Calculated properties

Calculations on the rearranged defect that began as H on Al's site in NiAl in Pm-3m with r2SCAN meta-GGA (remark: a host atom left its site as it relaxed; another form has nearly the same energy) yield a relaxation volume (216-site supercell) of -3.5 Å³, a distance from the defect atom to the nearest Ni atom of 1.60 Å, a distance from the H defect atom to the center of the site where it began of 1.42 Å and a Bader charge of the H defect atom of -0.43 e.
With HSE06 hybrid DFT, we obtain for an O interstitial defect near the Al2SiO5–GaN(0001) interface (3.1 Å into the amorphous Al2SiO5 from interface 2, the N face, (000-1), of GaN against Al2SiO5, bonded to 1 Al + 1 O at charge +1, bonded to 1 Al + 1 Si at charge -2, Fermi level at the VBM of GaN, against O2 molecules) (remark: one site in one model; not checked against measurements) a formation energy (charge +1) of 0.54 eV and a formation energy (charge 0) of 0.83 eV.
Calculations on a missing oxygen atom next to gallium on the zirconium site (V_O–Ga_Zr) in monoclinic zirconium dioxide in P21/c (charge +2, spin 1/2, on the O site with 3 Zr at a mean 2.09 Å, about C1 symmetry, nucleus: O with 3 Zr at 2.02 to 2.26 Å, 2.54 Å from the atom with the most spin) with DD-PBE0 on HSE06 geometries yield an isotropic ¹⁷O hyperfine coupling a of -17.8 MHz, an axial ¹⁷O hyperfine coupling b (A∥ = a + 2b) of -14.2 MHz, a quadrupole coupling eQVzz/h of ¹⁷O of -1.47 MHz and a net spin on the atom (in its Voronoi cell) of 0.082 electrons.
Calculations on a Ga atom (neighbours O at 1.83, 1.87 and 1.88 Å; H at 1.60 Å; nearest metal Ga at 3.04 Å; 1.6 Å from the defect) at an O vacancy holding one H (charge -1; as H on metal; the missing O was bonded to 1 In, 1 Ga and 1 Zn; nearest metals Ga at 1.7 Å, In at 2.0 Å, Zn at 2.2 Å, Ga at 3.2 Å and Ga at 3.7 Å) in amorphous multicomponent oxide with In, Ga and Zn cations in a mole ratio of 1:4:1 with r²SCAN ΔSCF (remark: not checked against measurements; a learned potential made the glass; metals trap two of the electrons, and in HSE06 such forms are almost never as stable as charge +1; without the cell's charged background, about 0.2 eV higher per unit of positive charge) yield a core-level Ga 2p binding-energy shift (relative to its element's mean in the defect-free film) of 0.22 eV.
With RPBE on r²SCAN+rVV10 geometries, we obtain for a ferroelectric Pca2_1 Hf0.5Zr0.5O2(001) film sandwiched between Mo(110) electrodes under short-circuit conditions (monodomain layer 8 cation planes thick, ordered cation sublattice, +2% strain along both in-plane axes, abrupt junctions, bcc Mo strained to be commensurate with the layer, P taken as the difference from cubic fluorite) (remark: not checked against measurements) an out-of-plane electric field in the film (negative if it opposes the polarization) of 0.9 MV/cm.
Calculations on zinc blende AlN with Sr on 16.7% of the cation sites and Hf on 16.7% of the cation sites (stress-free, one quasi-random Al32Sr8Hf8N48 cell) with r²SCAN+rVV10 (remark: not checked against measurements) yield a lattice constant a of 4.640 Å.
Calculations on Ca segregated at the Σ9 (114)[1-10] symmetric tilt grain boundary in bcc Mo (area per solute atom of 0.84 nm²) with r2SCAN meta-GGA (remark: only its sign was checked against measurements) yield a Rice-Wang change in the work of separation per solute atom (negative if embrittling) (solute at its most stable site on either fracture surface) of -1.94 eV and a change in the work of separation per area (solute at its most stable site on either fracture surface) of -0.37 J/m².
Calculations on a hydrogen interstitial next to substitutional beryllium (H_i–Be_C) in diamond (carbon) (charge 0, spin 1/2, about Cs symmetry, nucleus: Be with 1 H at 1.25 Å and 4 C at 1.58 to 1.87 Å, part of the defect, 1.8 Å from the atom with the most spin) with r²SCAN on HSE06 geometries (remark: probably depends on the cell's size) yield an isotropic ⁹Be hyperfine coupling a of -0.29 MHz, an axial ⁹Be hyperfine coupling b (A∥ = a + 2b) of -2.13 MHz, a quadrupole coupling eQVzz/h of ⁹Be of -2.35 MHz and a net spin on the atom (in its Voronoi cell) of 0.058 electrons.
With HSE06 on r²SCAN geometries, we obtain for an In atom (with a share of the trapped electrons; neighbours O at 2.06, 2.12, 2.18 and 2.38 Å; nearest metal In at 2.71 Å; 3.91 Å from the defect) at interstitial H (charge -1; as a hydroxyl; nearest metals In at 2.4 Å, Ga at 2.6 Å, In at 2.6 Å, In at 2.7 Å and In at 2.8 Å) in a-InGaO (In:Ga = 3:1) (remark: such values missed their lab check, which had only other elements; a learned potential made the glass; it may ionize in a larger cell; metals trap two of the electrons, and in HSE06 such forms are almost never as stable as charge +1) a quadrupole coupling C_Q of ¹¹⁵In of -276 MHz and a field-gradient asymmetry η of 0.34.
Calculations on wurtzite ZnO:Al with 12.5% cation-site substitution and 6.25% of cation sites vacant for charge compensation (cell relaxed to zero stress, single Zn39Al6O48 SQS, lowest-energy polarization inversion path found with no imposed uniformity, 48 f.u.) with r²SCAN+rVV10 (remark: not checked against measurements) yield a switching barrier of 36.6 meV per formula unit.
With HSE06 ΔSCF on r²SCAN+rVV10 geometries, we obtain for an O atom (in C5O5W; bonded to C; O-C 1.15 Å) of the adsorbed product of the step W(CO)6 → W(CO)5* + CO on hydroxylated monoclinic HfO2 (-111) facet with 2.3 terminal OH and 2.3 μ-OH groups per nm² (0.76 nm⁻² coverage) (remark: its lab check passed, but had no case like this; the product may have lower forms) a core-level O 1s binding energy (from the vacuum level of the adsorbate-free surface, calibrated to one measured line) of 537.61 eV and a core-level O 1s binding-energy shift (relative to the substrate's own line) of 2.41 eV.
Calculations on the recoil ejection of Al from the surface of AlN(0001), with three F for every four top Al atoms (kick along the outward normal to the Al atom, which has 3 Al-N and 2 Al-F bonds to the surface and lies 1.69 Å below the highest atom, 1.00 nm² cell at 0 K) with r2SCAN meta-GGA yield a mean length of its Al-N bonds to the surface (before the kick) of 1.92 Å, a mean length of its Al-F bonds to the surface (before the kick) of 2.12 Å, a Bader charge of the kicked Al (before the kick) of 2.44 e, a mean Bader charge of the F bonded to it (before the kick) of -0.90 e and a mean Bader charge of the N bonded to it (before the kick) of -2.36 e.
With HISS, we obtain for interstitial H near the interface of SiO2 on Si0.75Ge0.25(001) strained to Si (0.6 Å into the amorphous SiO2 from interface 1, bonded to 1 Si at charge +1, bonded to 1 Si at charge -1, Fermi level at the VBM of Si0.75Ge0.25, against H2 molecules) (remark: one site in one model; includes a wider rearrangement of the stack; its rebonding leaves an atom further out short of a bond; not checked against measurements) a formation energy (charge 0) of 0.24 eV and a formation energy (charge -1) of 1.52 eV.
Calculations on a C atom (bonded to 3 H and C) of gaseous butylamine (BuNH2) (isolated molecule) with all-electron r²SCAN ΔSCF on r²SCAN+rVV10 geometries yield a core-level C 1s binding-energy shift (relative to C bonded to 4 H in gaseous CH4) of -0.29 eV.
With r2SCAN meta-GGA, we obtain for an O vacancy near the interface of HfO2/SiO2 on Si(001) (model 2) (1.0 Å into the amorphous SiO2 from interface 3, the second interface of SiO2 with HfO2, at a site bonded to 2 Si, Fermi level at the VBM of Si, against O2 molecules) (remark: one site in one model; not converged with the cell's size; not checked against measurements) a formation energy (charge +2) of 6.75 eV.
Calculations on a single Al adatom at a close-packed step of Ag(100) with transition-state theory on PBEsol with r²SCAN+rVV10's prefactor (remark: the same calculation in r2SCAN+rVV10 missed its lab check on barriers) yield a rate per path of hopping along the step's foot (25 °C) of 150000 s⁻¹, a rate per path of hopping along the step's foot (100 °C) of 5.1e+06 s⁻¹, a rate per path of hopping along the step's foot (250 °C) of 2.7e+08 s⁻¹ and a rate per path of hopping along the step's foot (400 °C) of 2.5e+09 s⁻¹.
With r²SCAN ΔSCF, we obtain for a metal with a share of the trapped electrons at an O vacancy (charge 0) in amorphous In-Ga-Zn oxide (In:Ga:Zn = 2:1:3) (remark: not checked against measurements; a learned potential made the glass; some sites may ionize in a larger cell) a core-level Ga 2p binding-energy shift (relative to its element's mean in the defect-free film, mean over 7 sites where that is Ga) of -0.60 eV, a core-level Ga 2p binding-energy shift (relative to its element's mean in the defect-free film, lowest of 7 sites where that is Ga) of -1.28 eV, a core-level Ga 2p binding-energy shift (relative to its element's mean in the defect-free film, highest of 7 sites where that is Ga) of -0.37 eV and a scatter (1σ) of the core-level Ga 2p binding-energy shift (over 7 sites where that is Ga) of 0.31 eV.
Calculations on the reaction PH2C(CH3)3(g) → PHC(CH3)3* + H* (dissociative adsorption; PHC(CH3)3 goes to the Ge rest atom and H to the Ge adatom) at an adatom and the nearest rest atom (bare Ge and bare Ge) on clean Ge(111) 2×2 surface with Ge adatoms (1.66 nm² supercell) with HSE06-D3(BJ)//r²SCAN+rVV10 (remark: r2SCAN+rVV10 missed its lab check on barriers) yield an activation barrier (from the adsorbed state) of 0.59 eV, a transition-state energy (relative to the separated reactants) of -0.49 eV, a reverse barrier of 0.81 eV and an overall barrier (largest rise from any state to a later one) of 0.59 eV.
With r²SCAN+rVV10//rev-vdW-DF2, we obtain for Al(iPr-amd)I adsorbed on Al-terminated Ni2Al3(10-11) (iPr-amd: N,N'-diisopropylacetamidinate) (remark: the same calculation in rev-vdW-DF2 missed its lab check; some starts fell apart, so it may be short-lived) a formation energy (against Al(s), CH4(g), NH3(g), HI(g) and H2(g)) of 3.32 eV.
Calculations on a struck N lattice atom in boron nitride (BN) in F-43m (184-atom simulation box at 0 K, one trajectory at recoil energy 29.7 eV, 4 bonded B neighbours, knock-on direction tilted approx. 3° from [110] and 33° from the direction towards one of them, N atom 2.5 Å forward along the recoil axis and 0.1 Å off it) with r²SCAN molecular dynamics yield a kinetic energy of the struck atom (at 2.78 fs) of 23.17 eV, a kinetic energy of the struck atom (at 3.93 fs) of 17.77 eV, a kinetic energy of the struck atom (at 5.16 fs) of 13.59 eV, a kinetic energy of the struck atom (at 8.14 fs) of 9.07 eV, a kinetic energy of the struck atom (at 11.86 fs) of 3.73 eV and a kinetic energy of the struck atom (at 17.09 fs) of 1.13 eV.
Calculations on a C atom (in C8H21N2Sn; bonded to 3 H and N; one of 4 alike) of the adsorbed product of the step O-H* + Sn(tBu)(NMe2)3 → O-Sn(tBu)(NMe2)2* + HNMe2 on (101) surface of α-cristobalite SiO2 with a single-silanol density of 4.9 nm⁻² (0.61 nm⁻² coverage) with r²SCAN on r²SCAN+rVV10 geometries (remark: the product may have lower forms) yield a Bader charge of C (ground state) of 0.35 e, a Bader charge of C (with the core hole, counting its charge) of -0.77 e, an adsorbate's gain of Bader electrons with the core hole (which overstates the charge transfer) of 0.08 and a range of the initial-state C 1s shifts over the like atoms (highest less lowest) of 0.52 eV.
Calculations on cleavage of Si-O in Si(CH2OH)(OH)2-OSiH3 by H3PO4 in water, Si(CH2OH)(OH)2-OSiH3 being a cluster model of either a low-k film or a silane monolayer (plus 3 explicit H2O, etchant conc. 1 M, proceeding associatively) with ωB97M-V/SMD//B3LYP-D4 (remark: this method missed its lab check; the change with temperature is unreliable) yield a Gibbs energy barrier at 80 °C (largest rise from the reactants or any minimum reached first) of 77.5 kJ/mol, a log10 of the Eyring rate per bond in s⁻¹ (80 °C, 1 mol/L of etchant) of 1.4, a Gibbs energy barrier at 160 °C (largest rise from the reactants or any minimum reached first) of 96.7 kJ/mol and a log10 of the Eyring rate per bond in s⁻¹ (160 °C, 1 mol/L of etchant) of 1.3.
With HISS, we obtain for a pristine Ga-O bond near the interface of non-crystalline SiO2 on β-Ga2O3(-201) (0.0 Å into the β-Ga2O3 from interface 1, total charge 0, reaction: Ga-O + NH3 → Ga-NH2 + H-O) (remark: one path at one site in one model; an end point may not be fully relaxed; not checked against measurements) an energy of the final state relative to the neutral site alone and NH3 in the gas of 0.79 eV.
With r2SCAN meta-GGA, we obtain for a Ga atom (bonded to 4 O; 3.89 Å from the defect) at an O vacancy holding one H (charge +1; as H on metal; the missing O was bonded to 3 Ga; nearest metals Ga at 1.7 Å, Ga at 2.7 Å, Ga at 2.8 Å, Ga at 3.1 Å and Ga at 3.4 Å) in a-GaZnO (Ga:Zn = 5:1) (remark: not checked against measurements; a learned potential made the glass; without the cell's charged background, about 0.2 eV higher per unit of positive charge; with the core hole its sign may differ) an initial-state Ga 1s binding-energy shift (relative to its element's mean in the defect-free film) of -0.03 eV and an initial-state Ga 1s binding-energy shift (relative to the same atom without the defect) of -0.02 eV.
Calculations on Co substituting for Ti at the (101) twin boundary in C54 TiSi2 (one solute atom per 0.80 nm², with a the shortest axis and c the longest) with RPBE (remark: not checked against measurements) yield a segregation energy from a substitutional site in bulk TiSi2 (negative if bound) (most stable site) of -0.11 eV.
Calculations on H interstitial near the Si3N4–Si(111) interface (0.3 Å deep in the Si from interface 1, bonds to 1 N at charge +1 vs. 1 Si at charge -1) with r2SCAN meta-GGA (remark: one site in one model; shallow levels aren't counted; its depth differs with its charge) yield a stable charge across the gap of Si of 1 e.
With LDA on PBEsol geometries, we obtain for tungsten atoms randomly occupying nickel lattice sites in nickel disilicide (NiSi2) in Fm-3m (defect-to-lattice-site ratio 12.1:100, corresponding to 36% of the nickel positions) (remark: many defects may have changed form on relaxing; a cell changed shape, which a film might not allow; not fully relaxed) a density of states at the Fermi level of 0.29 states/(eV atom).
Calculations on platinum on the gallium site (Pt_Ga) in zinc-blende gallium(III) phosphide (net magnetization 1 μB (q = 0), 0 μB (q = -1)) with r2SCAN meta-GGA (remark: the spin is unsure; a lower electronic state was found; such energies were too low in their lab check) yield a vertical emission energy if radiative (electron capture at charge 0) of 0.95 eV, a vertical photoionization energy (electron release from charge -1) of 1.29 eV, a vertical emission energy if radiative (hole capture at charge -1) of 0.56 eV and a vertical photoionization energy (hole release from charge 0) of 0.90 eV.
With optB88-vdW//rev-vdW-DF2, we obtain for CuO–cyclooctadiene bond scission, CuO(cod)* → CuO* + cod*, on the (111) surface of copper (cod: 1,5-cyclooctadiene) (remark: this method puts whole depositions too far uphill) a reaction energy (each species adsorbed separately) of 1.03 eV.
Calculations on the gas-phase reaction of W(CO)5 with HF giving the oxidative-addition product WHF(CO)5 with transition-state theory with Eckart tunneling on ωB97M-V//ωB97X-D3(BJ) (remark: this method missed its lab check on rates; may be far slower at low pressure) yield a log10 of the rate constant in cm³ molecule⁻¹ s⁻¹ (100 °C, high-pressure limit) of -19.8, a log10 of the rate constant in cm³ molecule⁻¹ s⁻¹ (200 °C, high-pressure limit) of -18.3, a log10 of the rate constant in cm³ molecule⁻¹ s⁻¹ (300 °C, high-pressure limit) of -17.2 and a log10 of the rate constant in cm³ molecule⁻¹ s⁻¹ (400 °C, high-pressure limit) of -16.5.
Calculations on a Zn atom (with a share of the trapped electrons; neighbours O at 2.06 and 2.08 Å; nearest metal Zn at 2.53 Å; 1.34 Å from the defect) at an O vacancy with one H 3.4 Å away (charge -1; as H on metal; the missing O was bonded to 2 Ga and 2 Zn; the metals nearest to the vacant site are Zn at 1.3 Å, Zn at 1.6 Å, Ga at 2.3 Å, In at 2.8 Å and Ga at 3.2 Å) in melt-quenched amorphous InGaZnO4 (quench rate 3 K/ps) with LAK ΔSCF on r²SCAN geometries (remark: not checked against measurements; a learned potential made the glass; it may ionize in a larger cell; metals trap two of the electrons, and in HSE06 such forms are almost never as stable as charge +1; without the cell's charged background, about 0.2 eV higher per unit of positive charge) yield a core-level Zn 2p binding-energy shift (relative to its element's mean in the defect-free film) of 0.00 eV.
Calculations on a V_N–O complex near the Al2O3/GaN(0001) interface (4.1 Å inside GaN from interface 1, Al2O3/GaN on the (0001) Ga face) with r2SCAN meta-GGA (remark: one site in one model; not checked against measurements) yield a binding energy (positive if bound) relative to a free O atom (charge +1 before and after) of 8.24 eV, a binding energy (positive if bound) relative to a free O atom (Fermi level at the VBM of GaN) of 8.24 eV, a binding energy (positive if bound) relative to a free O atom (Fermi level at mid-gap of GaN) of 8.24 eV and a binding energy (positive if bound) relative to a free O atom (Fermi level at the CBM of GaN) of 8.16 eV.